Calculated properties

When dissolved Mn in NbN (space group P-6m2) (rich limits set by the pure elements or spontaneous vacancies, ignoring other compounds) is calculated with r2SCAN (remark: this method missed its lab check), the equilibrium activation energy for diffusion by the Nb vacancy mechanism, relative to its most stable site (Nb-rich limit) is 6.02 eV and the equilibrium activation energy for diffusion by the Nb vacancy mechanism, relative to its most stable site (N-rich limit) is 3.37 eV.
We ran PBEsol on r2SCAN geometries on dissolved Cr in Nb2N (space group P-31m) (rich limits set by the pure elements or spontaneous vacancies, ignoring other compounds) (remark: the same calculation in r2SCAN missed its lab check) and found that its equilibrium activation energy for diffusion by the Nb vacancy mechanism, relative to its most stable site (Nb-rich limit) is 6.05 eV and its equilibrium activation energy for diffusion by the Nb vacancy mechanism, relative to its most stable site (N-rich limit) is 4.44 eV.